Calculated properties

Q: What does r²SCAN on r²SCAN+rVV10 geometries give for a surface Al atom (bonded to 3 N, and to O of the adsorbate; 1.8 Å below the adsorbate-free surface's top heavy atom; Al-N 1.88 to 1.89 Å, Al-adsorbate O 1.77 Å) beside intact adsorbed acetylacetone (enol) on (0001)-oriented AlN with three-quarters of a monolayer of fluorine atoms, referenced to the topmost aluminum layer (coverage = 1.00/nm2) (remark: the slab has an unscreened polarization field; a bond of the surface opens)?
A: The Bader charge of Al (ground state) is 2.43 e and the Bader charge of Al (with the core hole, counting its charge) is 2.77 e.

Task: estimate the r²SCAN on r²SCAN+rVV10 geometries result for a surface Al atom (bonded to 2 F and 2 O, and to F of the adsorbate; 1.0 Å below the adsorbate-free surface's top heavy atom) beside reacted F2 (split into 2 × F (on Al)) on amorphous Al2O3 with 7.2 F per nm² (coverage 0.90 per nm²) (remark: one small patch, and a learned potential made the glass; the surface is metastable, as it has a lower form; other products may be lower).
Answer: Bader charge of Al (ground state) 2.52 e and Bader charge of Al (with the core hole, counting its charge) 2.99 e